- In₃Al₂P₃Sb₂ (space group Cm), (010)-oriented surface, 4.2-Å-thick slab: DFT (r2SCAN) surface energy 0.50 J/m2
- FePt₂ (space group I4/mmm), (110)-oriented surface, 9.6-Å-thick slab: rVV10 density of states within about 0.2 eV of the Fermi level 0.901 states/eV per atom, spin polarisation near the Fermi level -29.11 %, largest spin moment on one atom 3.061 μB
- Mg2Y3Au2AgIn (space group Amm2): hybrid DFT (HSE06) density of states within about 0.2 eV of the Fermi level 0.554 states/eV per atom
- Ba₂Ta₂O₇ (space group Cmcm), cesium replacing barium (12-fold site), substitution level 1/8: DFT (r2SCAN) substitution energy 6.05 eV
- ordered RuGe₀.₅Si₀.₅ (space group Fm3̄m), (110)-oriented surface, 8.4-Å-thick slab: hybrid DFT (HSE06) (remark: doubtful) density of states within about 0.2 eV of the Fermi level 0.282 states/eV per atom
- TaIrZn₂ (space group I4̄m2), (100)-oriented surface, 6.3-Å-thick slab: vdW-DF-C09 (remark: doubtful: it includes the strain energy of another functional's geometry) surface energy 2.72 J/m2
- zinc monoselenide (space group R3m), (112̄0)-oriented surface, 10.0-Å-thick slab: hybrid DFT (HSE06) theoretical smallest direct gap 2.893 eV; vs lab value: bulk ZnSe (F-43m): band gap = 2.67 eV (300 K, direct)
- zinc silicon diphosphide (space group Fdd2): hybrid DFT (HSE06) theoretical band gap 2.03 eV; vs lab value: ZnSiP2 (I-42d): band gap = 2.13 eV (77 K, pseudodirect, possibly indirect or defect-related; E perpendicular to c, absorption)
- Fe₂Al₃Si (space group Fd3̄m), gallium replacing silicon, substitution level 1/4: AM05 (remark: doubtful: it includes the strain energy of another functional's geometry) substitution energy 1.12 eV
- Sc₂O₂ClBr (space group Pmm2), two-dimensional (2D) nanosheet, 2 monolayers: r2SCAN+D3(BJ)-ATM hole mass (harmonic mean over directions) 1.141 m_e
- ScCo₃B₂ (space group P6/mmm), tantalum replacing scandium, substitution level 1/6: DFT (r2SCAN) substitution energy 0.80 eV
- Ge₂BiSb₃Se₈ (space group Pm): r2SCAN+rVV10 energy of formation -0.26 eV/atom
- magnesium methanide (space group Fm3̄m): evGW@r2SCAN theoretical widest gap near the Fermi level 1.074 eV, theoretical gap between filled and empty levels 1.074 eV
- ordered Sn₀.₂Ge₀.₆Si₀.₂ (space group R3m): r2SCAN+rVV10 density of states within about 0.4 eV of the Fermi level 0.046 states/eV per atom
- Sc6ZnAl5 (space group Cmmm): DFT (PBEsol) density of states within about 0.4 eV of the Fermi level 0.508 states/eV per atom
- Sc6SeS5 (space group C2/m): r2SCAN+D3(BJ) density of states within about 0.4 eV of the Fermi level 0.493 states/eV per atom